Mg4CuSe5 (I4/mmm, No. 139), (001) biaxial strain, ε = +1.5% by DFT (PBEsol) => volume 20 Å³/atom
TlSbPF (R3m, No. 160), +1.5% strain along the [1-100] axis, no transverse cell relaxation by DFT-LDA (remark: doubtful: it relaxed to a cell whose proportions differ from the given one's by over 8%) => energy relative to the unstrained cell 1.535 meV/atom, uniaxial stress, positive in tension 1.480 GPa
Co3PtNi3 (R3m), -2% uniaxial strain along [0001] by DFT (PBEsol) => volume 11 Å³/atom
WSiC2 (P6_3mc, No. 186) by DFT (PBE) => density of states within about 0.2 eV of the Fermi level 0.367 states/eV per atom